DFT results

r²SCAN run on ReAgF6 in R-3 finished: DOS near EF (about ±0.4 eV) = 0.472 states/eV per atom, spin polarization P close to the Fermi level = 100 %
r²SCAN run on orthorhombic Ti2Ni3 in Cmcm, no. 63, (001)-oriented surface, slab thickness = 8.5 Å finished: γ_surf = 2.0 J/m2
HSE06 run on Sr2Pd2Bi3, (100)-oriented film, approximately 11 Å thick, indexed in the ordered unit cell, with P on the outermost Bi sites (remark: doubtful) finished: vacuum work function = 3.0 eV
BEEF-vdW run on hexagonal MnCuGa in P6_3/mmc, no. 194, (11-20)-oriented surface, slab thickness = 8.2 Å finished: net spin moment = 1.1 μB/atom
HSE06 run on NbW4S5Se5, sheet (remark: doubtful) finished: vacuum work function = 5.8 eV
DD-r2SCANH run on rhombohedral Li5HF4 in R-3m, no. 166, neutral lithium monovacancy (V_Li) (site 2 of 3), 40-atom supercell finished: computed maximum gap around the Fermi energy = 5.916 eV, computed E_gap (HOMO-LUMO) = 0.000 eV, total spin magnetic moment of the cell = 1 μB, largest local magnetic moment (spin contribution) = 0.158 μB
r²SCAN run on LuHCl, neutral chlorine monovacancy (V_Cl) in a sheet, 24-atom supercell finished: thickness excluding van der Waals radii = 5.982 angstrom, average outward displacement of the defect's nearest neighbors = -0.015 angstrom, max. displacement of host atoms = 0.076 angstrom
optPBE-vdW run on cubic NbFeIrAl in F-43m, no. 216 finished: DOS near EF (about ±0.2 eV) = 0.497 states/eV per atom, average electron speed at the Fermi level = 2.774 10⁵ m/s, spin polarization P close to the Fermi level = 88.35 %, largest local magnetic moment (spin contribution) = 1.084 μB
WC run on PtCuAl2 in Fm-3m finished: DOS near EF (about ±0.4 eV) = 0.215 states/eV per atom
r²SCAN run on Ti4NiZn in P4/mmm finished: DOS near EF (about ±0.2 eV) = 0.727 states/eV per atom
r²SCAN run on zinc-blende InAs in F-43m, Mn substituting for In, 25% Mn finished: cell length a = 6.013 angstrom, average nearest-neighbor distance at the 4-coordinate dopant site = 2.502 angstrom, relative change in volume per atom = -4.634 %
r²SCAN run on Si4C3Sn in R3m, neutral Si vacancy (next to 4 C), 32-atom cell, from the pure elements finished: defect formation enthalpy ΔHf = 5.0 eV
r²SCAN run on triclinic CuFeCl3Br in P1, no. 1, neutral chlorine monovacancy (V_Cl) (site 3 of 3), 24-atom supercell finished: total spin magnetic moment of the cell = 0.997 μB, largest local magnetic moment (spin contribution) = 3.775 μB
PET-OMat-S (machine-learned potential) run on tetragonal CaLa3Pd12 in P4/mmm, no. 123, neutral palladium monovacancy (V_Pd) (site 5 of 5), relative to the pure elements, supercell of 32 atoms finished: defect formation enthalpy ΔHf = 1.1 eV
LDA run on tetragonal Cs2Rb2OAt2 in I4/mmm, no. 139, (100)-oriented surface, slab thickness = 8.5 Å finished: VBM depth below vacuum = 2.9 eV
HSE06 run on tetragonal Sr2Ir4InSb3 in P-4m2, no. 115, neutral antimony monovacancy (V_Sb) (5-fold site), 40-atom supercell finished: DOS near EF (about ±0.4 eV) = 0.422 states/eV per atom
r2SCAN+SOC run on tetragonal BaRhIrSn2 in P4/nmm, no. 129, (100)-oriented surface, slab thickness = 6.9 Å finished: DOS near EF (about ±0.2 eV) = 0.596 states/eV per atom
optB88-vdW run on Ta2Nb2CN3 in P-3m1, (11-20) surface, 4.6 Å film (remark: doubtful: it includes the strain energy of another functional's geometry) finished: γ_surf = 2.8 J/m2
LDA run on orthorhombic Ca2CdAs2 in Cmc2_1, no. 36, (100)-oriented surface, slab thickness = 8.6 Å finished: E_vac − E_CBM = 3.7 eV
r²SCAN run on orthorhombic LaAgZn2 in Pnma, no. 62, (100)-oriented surface, slab thickness = 10.5 Å finished: DOS near EF (about ±0.2 eV) = 0.682 states/eV per atom
PET-MAD-S 1.6 (machine-learned potential) run on Ag2HgGeSeTe3 in Cm finished: average volume per atom = 31 Å^3/atom
r2SCAN+SOC run on tetragonal La2Au3ZnGa4 in P-4m2, no. 115, neutral lanthanum-on-gold antisite defect (La_Au) (4-fold site), relative to the pure elements, supercell of 30 atoms (remark: doubtful: it includes the strain energy of another functional's geometry) finished: defect formation enthalpy ΔHf = 2.1 eV
r2SCAN+D3(BJ)-ATM run on trigonal Ga6Al2AsSb7 in P3m1, no. 156, neutral arsenic-on-aluminum antisite defect (As_Al) (site 1 of 2), 48-atom supercell (remark: doubtful) finished: total spin magnetic moment of the cell = 0.214 μB, largest local magnetic moment (spin contribution) = 0.029 μB
r²SCAN run on orthorhombic YPd5Al2 in Fmmm, no. 69, gallium-on-aluminum substitution (Ga_Al), substitution level 1/8 finished: energy of substitution = 0.7 eV
HSE06 run on triclinic RbSnSe2S in P-1, no. 2, chlorine-on-selenium substitution (Cl_Se) (5-fold site), substitution level 1/12 finished: computed maximum gap around the Fermi energy = 1.917 eV, computed E_gap (HOMO-LUMO) = 0.000 eV
r²SCAN run on orthorhombic HgZnTe2 in Pmn2_1, no. 31 finished: cell length a = 4.469 angstrom, lattice constant b = 8.969 angstrom, unit-cell parameter c = 6.344 angstrom
PBEsol run on perovskite RbCuF3 in I4/mcm, no. 140, (100)-oriented surface, slab thickness = 5.9 Å finished: vacuum work function = 6.0 eV
HSE06 run on Bi3GaS3Te3 in Pm finished: computed band-gap energy = 1.1 eV
PBEsol run on tetragonal AcZn2PN4 in I-42m, no. 121, neutral phosphorus monovacancy (V_P), 32-atom supercell (remark: doubtful) finished: computed maximum gap around the Fermi energy = 0.512 eV
PET-MAD-S 1.6 (machine-learned potential) run on Pt2AgCu4 in R3m, (11-20) surface, 4.0 Å film finished: γ_surf = 1.8 J/m2
PBEsol run on monoclinic Y2ZnMnO6 in C2/m, no. 12, iron-on-manganese substitution (Fe_Mn), substitution level 1/4 finished: total spin magnetic moment of the cell = 11 μB, largest local magnetic moment (spin contribution) = 2.502 μB
r²SCAN run on BeHg3TeS3 in Amm2 finished: CBM effective mass = 0.06 m_0